First-principles data

[r2SCAN+rVV10] a 5-atom Co cluster on TiN(111), with a full layer of NH in the places of the next N, lowest form found, unreacted with the surface (remark: this method missed its lab check; rests on an intact structure that is metastable against reacting with the surface; an idealized termination): cluster binding energy per atom vs. separated adatoms on the surface (positive = bound) = 0.00 eV, binding energy of one atom to the rest of the adsorbed cluster, relative to an isolated adatom (positive if bound) = -0.80 eV, average energy per atom needed to remove all atoms of the cluster from the surface to vacuum as free atoms = 3.03 eV, E_3 + E_2 − EN (adsorbed clusters, N the total number of atoms) = -1.17 eV
[rev-vdW-DF2] 3-atom indium nucleus on the clean GaN(10-10) surface, most stable configuration found, no reaction with the surface (remark: the same calculation in r2SCAN+rVV10 missed its lab check): cluster binding energy per atom vs. separated adatoms on the surface (positive = bound) = 0.22 eV, binding energy of one atom to the rest of the adsorbed cluster, relative to an isolated adatom (positive if bound) = 0.52 eV, average energy per atom needed to remove all atoms of the cluster from the surface to vacuum as free atoms = 2.37 eV
[r2SCAN+rVV10] Sn6 cluster on H-terminated Si(111) (one H per top Si atom), most stable configuration found, no reaction with the surface (remark: this method missed its lab check): cluster binding energy per atom vs. separated adatoms on the surface (positive = bound) = 1.95 eV, average energy per atom needed to remove all atoms of the cluster from the surface to vacuum as free atoms = 2.75 eV
[rev-vdW-DF2] Cu6 cluster adsorbed on monolayer MoTe2, most stable configuration found, no reaction with the surface (remark: the same calculation in r2SCAN+rVV10 missed its lab check): cluster binding energy per atom vs. separated adatoms on the surface (positive = bound) = 0.97 eV, binding energy of one atom to the rest of the adsorbed cluster, relative to an isolated adatom (positive if bound) = 1.73 eV, excess energy per atom relative to the bulk metal = 1.28 eV, average energy per atom needed to remove all atoms of the cluster from the surface to vacuum as free atoms = 2.32 eV, E_4 + E_2 − EN (adsorbed clusters, N the total number of atoms) = 2.15 eV, E_3 + E_3 − EN (adsorbed clusters, N the total number of atoms) = 2.31 eV
[HSE06+D3(BJ)//r2SCAN+rVV10] Nb2 cluster adsorbed on monolayer WSe2, most stable configuration found, no reaction with the surface (remark: the same calculation in r2SCAN+rVV10 missed its lab check): cluster binding energy per atom vs. separated adatoms on the surface (positive = bound) = 0.93 eV, binding energy of one atom to the rest of the adsorbed cluster, relative to an isolated adatom (positive if bound) = 1.86 eV, average energy per atom needed to remove all atoms of the cluster from the surface to vacuum as free atoms = 2.87 eV
[r2SCAN+rVV10] 3-atom copper nucleus on the clean MgO(100) surface, most stable configuration found, no reaction with the surface (remark: this method missed its lab check): cluster binding energy per atom vs. separated adatoms on the surface (positive = bound) = 0.83 eV, binding energy of one atom to the rest of the adsorbed cluster, relative to an isolated adatom (positive if bound) = 1.15 eV, excess energy per atom relative to the bulk metal = 1.94 eV, average energy per atom needed to remove all atoms of the cluster from the surface to vacuum as free atoms = 2.19 eV
[RPBE] supported Bi_4 cluster on Ru(0001) with a quarter-monolayer (2×2) adlayer of hcp-site O, most stable configuration found, no reaction with the surface (remark: the same calculation in r2SCAN+rVV10 missed its lab check; a larger cell may hold a lower, longer shape): cluster binding energy per atom vs. separated adatoms on the surface (positive = bound) = -0.24 eV, binding energy of one atom to the rest of the adsorbed cluster, relative to an isolated adatom (positive if bound) = -0.65 eV, average energy per atom needed to remove all atoms of the cluster from the surface to vacuum as free atoms = 2.76 eV, E_2 + E_2 − EN (adsorbed clusters, N the total number of atoms) = -0.39 eV
[rev-vdW-DF2] a 2-atom Ni cluster on bare α-Al2O3(0001), lowest form found, unreacted with the surface (remark: the same calculation in r2SCAN+rVV10 missed its lab check; the flat form isn't level): cluster binding energy per atom vs. separated adatoms on the surface (positive = bound) = 0.98 eV, binding energy of one atom to the rest of the adsorbed cluster, relative to an isolated adatom (positive if bound) = 1.97 eV, excess energy per atom relative to the bulk metal = 2.12 eV
[r2SCAN+rVV10] Pd_4 adsorbed on pristine β-Mo2N(001), most stable configuration found, no reaction with the surface (remark: this method missed its lab check; the slab's magnetism may be an artefact): cluster binding energy per atom vs. separated adatoms on the surface (positive = bound) = -0.03 eV, binding energy of one atom to the rest of the adsorbed cluster, relative to an isolated adatom (positive if bound) = 0.39 eV, average energy per atom needed to remove all atoms of the cluster from the surface to vacuum as free atoms = 4.36 eV
[PBEsol] adsorbed Pd cluster of size n = 4 on Cu(100), most stable configuration found, no reaction with the surface (remark: the same calculation in r2SCAN+rVV10 missed its lab check; a larger cell may hold a lower, longer shape): cluster binding energy per atom vs. separated adatoms on the surface (positive = bound) = 0.27 eV, binding energy of one atom to the rest of the adsorbed cluster, relative to an isolated adatom (positive if bound) = 0.43 eV, excess energy per atom relative to the bulk metal = 0.26 eV, average energy per atom needed to remove all atoms of the cluster from the surface to vacuum as free atoms = 4.19 eV, E_2 + E_2 − EN (adsorbed clusters, N the total number of atoms) = 0.52 eV
[rev-vdW-DF2] W5 cluster on freestanding monolayer MoS2 with one in 16 top S atoms missing, most stable configuration found, no reaction with the surface (remark: the same calculation in r2SCAN+rVV10 missed its lab check; each separated part has a vacancy of its own; rests on an intact structure that is metastable against reacting with the surface): cluster binding energy per atom vs. separated adatoms on the surface (positive = bound) = 0.97 eV, binding energy of one atom to the rest of the adsorbed cluster, relative to an isolated adatom (positive if bound) = 1.88 eV, E_3 + E_2 − EN (adsorbed clusters, N the total number of atoms) = 2.70 eV
[r2SCAN+rVV10] a 5-atom Ag cluster on α-cristobalite SiO2(101) with 4.9 F per nm², lowest form found, unreacted with the surface (remark: this method missed its lab check; the program warned about an electronic state): cluster binding energy per atom vs. separated adatoms on the surface (positive = bound) = 1.30 eV, binding energy of one atom to the rest of the adsorbed cluster, relative to an isolated adatom (positive if bound) = 1.68 eV, excess energy per atom relative to the bulk metal = 1.63 eV, average energy per atom needed to remove all atoms of the cluster from the surface to vacuum as free atoms = 1.54 eV, E_3 + E_2 − EN (adsorbed clusters, N the total number of atoms) = 1.98 eV